Calculated properties

compound  symmetry  functional  total magnetic moment per atom [μB per atom]
monoclinic potassium hexafluoroyttrate  -  r2SCAN+rVV10  0.00
Y$_{2}$CS  R$\bar{3}$m, #166  DFT-r2SCAN  0.00